First-principles data

Task: estimate the LDA result for a neutral vacancy on the Cs sublattice in CsRbHgSn (Amm2) (32-atom cell, from the pure elements) (remark: doubtful: it includes the strain energy of another functional's geometry).
Answer: formation energy 1.3 eV

Task: estimate the r2SCAN+D3(BJ) result for a neutral Nb-on-vanadium antisite defect (site 1 of 4) in ZrNb3V8 (P3m1) (36-atom cell, from the pure elements).
Answer: formation energy 0.3 eV

Task: estimate the HSE06 result for a substitutional Sn impurity at the Si site in Sr3Al2Si2 (Immm) (10% Sn).
Answer: density of states within about 0.4 eV of the Fermi level 0.245 states/eV per atom

Task: estimate the GFN1-xTB (tight binding) result for ordered Ge1.75Si0.25C (P3m1).
Answer: density of states within about 0.4 eV of the Fermi level 0.173 states/eV per atom

Q: What does MS-B86bl give for the (311) facet of Cu3Sn (Pm-3m) (10.3 Å film)?
A: The density of states within about 0.2 eV of the Fermi level is 0.328 states/eV per atom.

Q: What does PBEsol+D3 give for the (010) surface of Hg2ZnSeTe2 (Cm) (8.8 Å film)?
A: The ionization energy is 5.2 eV.

Q: What does r2SCAN give for the (100) facet of Fe7Ir (I4/mmm) (4.0 Å film)?
A: The calculated band gap is 0.0 eV.

Q: What does PBEsol give for a neutral Ge vacancy in Sc4InGeC2 (P-6m2) (32-atom cell)?
A: The density of states within about 0.4 eV of the Fermi level is 0.508 states/eV per atom.